Compound; Symmetry; Case; Method; Remark; Result
zincblende GaAs; -; point defect Pd_Ga, net spin 3 μB at charge 0 and 2 μB at charge -1; HISS; "the spin is unsure; such barriers missed their lab check, and real ones can be far lower"; "Marcus capture barrier (electron capture at charge 0) 1.23 eV; Marcus capture barrier (hole capture at charge -1) 0.34 eV"
an interstitial N2 molecule in amorphous In-Ga oxide (In:Ga = 2:1); -; at a site beside a void where it rests at charge 0 as an N2 molecule, with N bonded to In at 2.45 Å, and N bonded to no metal, Fermi level at the conduction band minimum, against N2 gas; r²SCAN; "a learned potential made the glass; not checked against measurements; without dispersion; one site in one model"; formation energy (charge 0) 0.76 eV
amorphous In-Ga-Zn oxide (In:Ga:Zn = 2:1:3); -; nearest metal to an H on metal at interstitial H (charge -1); LAK on r²SCAN geometries; "such values missed their lab check; a learned potential made the glass; some sites aren't minima in HSE06; some sites include a lasting rearrangement of the glass; most sites probably have a lower form"; "size of the quadrupole coupling C_Q of ⁶⁷Zn (mean over 17 sites where that is Zn) 19.5 MHz; size of the quadrupole coupling C_Q of ⁶⁷Zn (lowest of 17 sites where that is Zn) 8.4 MHz; size of the quadrupole coupling C_Q of ⁶⁷Zn (highest of 17 sites where that is Zn) 38.9 MHz; scatter (1σ) of the size of the quadrupole coupling C_Q of ⁶⁷Zn (over 17 sites where that is Zn) 7.1 MHz"
amorphous In-Ga-Zn oxide (In:Ga:Zn = 1:4:1); -; 102 O atoms, defect-free, quenched sample 5; r²SCAN; "not checked against measurements; a learned potential made the glass"; "mean initial-state O 1s binding-energy shift (of the 13 bonded to 2 Ga and 1 Zn, relative to the mean of all) -0.24 eV; mean initial-state O 1s binding-energy shift (of the 4 bonded to 2 Ga and 2 Zn, relative to the mean of all) 0.33 eV; mean initial-state O 1s binding-energy shift (of the 21 bonded to 3 Ga, relative to the mean of all) 0.23 eV; mean initial-state O 1s binding-energy shift (of the 4 bonded to 3 Ga and 1 Zn, relative to the mean of all) 0.25 eV; mean initial-state O 1s binding-energy shift (of the 3 bonded to 1 Ga and 2 Zn, relative to the mean of all) -0.65 eV; mean initial-state O 1s binding-energy shift (of the 5 bonded to 2 In and 1 Ga, relative to the mean of all) -0.14 eV"
amorphous In-Ga-Zn oxide (In:Ga:Zn = 4:2:3); -; "In atom (neighbours O at 2.11, 2.13, 2.14, 2.15 and 2.18 Å; nearest metal Zn at 3.11 Å; 7.48 Å from the defect) at an O vacancy holding one H (charge 0; as H on metal; the missing O was bonded to 2 In and 1 Zn; nearest metals Zn at 1.8 Å, In at 1.8 Å, In at 3.3 Å, Ga at 3.5 Å and In at 3.5 Å)"; LAK on r²SCAN geometries; "not checked against measurements; a learned potential made the glass; it may ionize in a larger cell; the isotropic part lacks core polarization; this form is never the stable one in HSE06"; "isotropic ¹¹⁵In hyperfine coupling 96.0 MHz; principal ¹¹⁵In hyperfine value (smallest in size) 93.0 MHz; principal ¹¹⁵In hyperfine value (middle in size) 94.0 MHz; principal ¹¹⁵In hyperfine value (largest in size) 102 MHz"
Rh(acac)3* -> Rh(CH3C(O)CHC(CH2)O)(acac)2* + H* on Rh(211), Al precoverage 5.6 per nm²; -; 1.78 nm² cell, acac: acetylacetonate; r²SCAN+rVV10//rev-vdW-DF2; "the same calculation in rev-vdW-DF2 missed its lab check on clean surfaces' barriers; the slab's lower magnetic state isn't used"; "activation barrier from the adsorbed reactant 0.40 eV; energy of the transition state relative to the gas-phase reactant -3.29 eV; energy of the transition state less that on the clean surface, both relative to the gas -0.03 eV"
4H-SiC(0001), with one OH on each top Si atom; -; ordered monolayer of the aminosilane C15H35NSi (O-H* + R-SiMe2(NMe2) → O-SiMe2R* + HNMe2, R = undecyl), 2.44 molecules per nm², 1 per cell; BEEF-vdW on rev-vdW-DF2 geometries; "this kind of calculation missed its lab check; on the hexagonally stacked one of this polytype's two terraces; such changes were mostly too negative; the uncoated slab has two close forms, which differ in work function"; change in work function on coating (the step in the vacuum level, with no band bending) -0.21 eV
β-Si3N4(0001) with 6.0 NH2 and 6.0 NH per nm²; -; "band of the rock of NH2 bonded to N (mixed with the bend of NH bonded to Mo and N; wag of NH2 bonded to two Si; one mode per cell) at the reacting site after the step N-MoF5* + N2H4 → N-MoF4(NHNH2)* + HF (earlier: MoF6 binds at N-H and loses F as HF; one surface proton had also moved), 1.5 nm² cell"; rev-vdW-DF2; "such values missed their lab check in r2SCAN+rVV10; the product may have lower forms"; harmonic wavenumber 1187 cm-1
zincblende GaP; No. 216; Si_Ga-Si_Ga associate, charge +1, spin 1/2, about C2v symmetry, nucleus: Ga with 4 P at 2.35 to 2.37 Å, 7.66 Å from the atom with the most spin, mean of 2 alike; DD-PBE0 on HSE06 geometries; "rough, as it's sensitive to the k-mesh; the isotropic part lacks core polarization"; "isotropic ⁶⁹Ga hyperfine coupling a 91.8 MHz; axial ⁶⁹Ga hyperfine coupling b (A∥ = a + 2b) 2.56 MHz"
fluorinated (001) surface of monoclinic HfO2 with a bridging F coverage of 7.6 nm⁻²; -; "O atom (bonded to H and O, and to Hf of the surface; donating an H bond to F, donating an H bond to O; one of 2 alike) of intact adsorbed H2O2, coverage 0.95 per nm²"; r²SCAN+rVV10; "one of several forms of this termination; the surface is metastable, as it has a lower form"; "bond length O-H 0.98 Å; bond length O-O 1.45 Å; bond length O-Hf (to the surface) 2.65 Å; hydrogen-bond length from H to its acceptor (donated to O) 2.23 Å; hydrogen-bond length from H to its acceptor (donated to F) 2.05 Å; height above the adsorbate-free surface's top heavy atom 0.8 Å"
adsorbed SiF on the Si-terminated (10-12) surface of NbSi2 at a preadsorbed Si coverage of 13.7 atoms nm⁻²; -; 1.53 nm² cell; optB88-vdW//rev-vdW-DF2; "the same calculation in rev-vdW-DF2 missed its lab check on clean surfaces; the surface itself rearranges; the layer has a lower arrangement that the search missed"; "formation energy (against HF(g), SiH4(g) and H2(g)) -1.29 eV; change in adsorption energy from the clean surface (positive if weaker) 0.48 eV"
SrTiO3 in non-crystalline form; -; reaction Ti-O + HCl → Ti-Cl + H-O of one molecule with one Ti-O bond, at one 1.8 Å bond picked for a low transition state, with the attacked Ti bonded to 5 O, and the leaving O to 2 Ti and 1 Sr at angles of 95° and 143° to the bond; rev-vdW-DF2 on r²SCAN+rVV10 geometries; "the same calculation in r2SCAN+rVV10 missed its lab check on reaction energies; a learned potential made the glass; other bonds change too; the search is unsure in glasses with a metal; the molecule falls apart with no barrier; the attacked bond doesn't fully break"; reaction energy (from the free gas and the empty glass, negative if favourable) -1.10 eV
the reaction Ru(acac)3* → Ru(acac)2* + acac* on Ru(10-15) precovered with 5.9 O per nm²; -; 1.69 nm² cell, acac: acetylacetonate; rev-vdW-DF2; "this method missed its lab check on clean surfaces' barriers; the layer rearranges into a higher form than its reference, and a lower one may exist; the search may have missed a lower arrangement of the layer; the clean surface was searched harder than the layer"; energy of the transition state less that on the clean surface, both relative to the gas 2.47 eV
wurtzite AlN; -; Si_Al-V_Al associate, charge -2, C1 symmetry, local vibrational mode: the only one, mainly a stretch of N-Si; r²SCAN; -; "share of the mode's kinetic energy (on an N 1.68 Å from the defect's Si) 0.68; share of the mode's kinetic energy (on the defect's Si) 0.21; angle of the motion from the c axis (for the defect's Si) 68 degrees"
second intermediate in the aqueous cleavage of the Si-Si bond of SiF3-Si(SiH3)(GeH3)2 (a cluster model of SiGe) by F⁻; -; "3 further explicit waters, etchant at 1 mol/L, associative path; at this point: adduct"; B3LYP-D4/C-PCM; -; "Si-Si distance (bond to the leaving group) 2.418 Å; Si-O distance (new bond) 1.984 Å; angle between the new bond and the bond to the leaving group 92 degrees"
anatase polymorph of TiO2 with 2 La and 1 W incorporated substitutionally at Ti sites for every 16 formula units; -; lowest arrangement found, stress-free; GGA-PBEsol; "the same calculation in r2SCAN+rVV10 missed its lab check; the rutile cell is partly reconstructed; the rutile cell can't hold a distortion that may lower it; these methods wrongly put other TiO2 phases below rutile"; energy relative to the rutile phase -52.2 meV per formula unit
a-InGaZnO (In:Ga:Zn = 1:1:2); -; "O atom (neighbours Zn at 1.93 Å (which has 4 O), Zn at 1.96 Å (4 O), In at 2.03 Å (5 O); 3.91 Å from the defect) at an O vacancy holding one H (charge +1; as H on metal; the missing O was bonded to 1 In and 2 Zn; nearest metals Zn at 1.9 Å, Zn at 1.9 Å, In at 2.8 Å, Ga at 3.2 Å and Ga at 3.4 Å)"; HSE06 ΔSCF on r²SCAN geometries; "not checked against measurements; a learned potential made the glass; without the cell's charged background, about 0.2 eV higher per unit of positive charge"; core-level O 1s binding-energy shift (relative to its element's mean in the defect-free film) -0.20 eV
gaseous PtCp2; -; name: bis(cyclopentadienyl)platinum; PBE0-D3(BJ)//ωB97X-D3(BJ); not checked against measurements; "vertical ionization energy 6.65 eV; vertical electron affinity 0.18 eV; adiabatic electron affinity (the anion is rearranged) 1.16 eV; anion vertical detachment energy (the anion is rearranged) 1.80 eV"
atomic Cl adsorbed on Si-terminated TaSi2(10-12) precovered with 7.9 Cl per nm²; -; 1.53 nm² cell; rev-vdW-DF2; "the surface itself rearranges; the layer rearranges into a lower form than its reference; the layer has a lower arrangement that the search missed; may include a further rebuilding of the surface"; "net Bader charge on the adsorbate -0.57 e; work function change on adsorption -0.02 eV; highest harmonic wavenumber of the adsorbate 227 cm-1"
Cl-substituted α-quartz SiO2(0001) (9.7 geminal silanols nm⁻² before, 6.3 nm⁻² OH → Cl); -; recoil ejection of SiCl2 from the surface, kick along the outward normal to the group SiCl2 as a whole, which has 2 Si-O bonds to the surface and whose Si lies 3.86 Å below the highest atom, 1.44 nm² cell at 0 K; RPBE on r²SCAN geometries; not checked against measurements; frozen-atom removal energy (to take neutral SiCl2 far away with every atom frozen) 8.78 eV
ligand-exchange reaction (COD)Ru(CH2CHCH2)2 + SiH2Cl2 → (COD)Ru(CH2CHCH2)Cl + SiH2ClCH2CHCH2 in the gas phase; -; cod: 1,5-cyclooctadiene; ωB97X-D3(BJ); -; "Ru-Cl distance (new bond in the first product) 2.35 Å; Ru-Cl Mayer bond order (new bond in the first product) 0.82; Hirshfeld charge on the Ru in the first product 0.41 e; Si-C distance (new bond in the second product) 1.87 Å; Si-C Mayer bond order (new bond in the second product) 1.05; Hirshfeld charge on the Si in the second product 0.34 e"
zincblende ZnSe; -; N_Se-H_i associate, in its lowest form at each charge; HSE; not checked against measurements; "lowest principal value of the elastic dipole (positive if it expands the crystal) (charge 0) -6.3 eV; middle principal value of the elastic dipole (positive if it expands the crystal) (charge 0) -6.3 eV; highest principal value of the elastic dipole (positive if it expands the crystal) (charge 0) -0.3 eV"
hexagonal La2O3; No. 164; Hf_La-V_La associate, charge +1, spin 1/2, about C1 symmetry, nucleus: La with 8 O at 2.29 to 2.95 Å, 2.79 Å from the atom with the most spin; HSE; "a lower, rearranged state exists; the isotropic part lacks core polarization"; "principal ¹³⁹La hyperfine value (smallest in size) -4.93 MHz; principal ¹³⁹La hyperfine value (middle in size) -12.1 MHz; principal ¹³⁹La hyperfine value (largest in size) -15.3 MHz"
reaction 5 Ti(CH3)Cl3(g) + 27/2 Si2Cl6(g) + 5/2 H2(g) → Ti5Si3(s) + 24 SiCl4(g) + 5 CH4(g); -; -; r²SCAN+rVV10//rev-vdW-DF2; this method missed its lab check, putting depositions too far uphill; "electronic reaction energy -4.77 eV; reaction free energy with each gas at 1 bar (200 °C) -7.64 eV; reaction free energy with each gas at 1 bar (300 °C) -8.23 eV; reaction free energy with each gas at 1 bar (400 °C) -8.77 eV"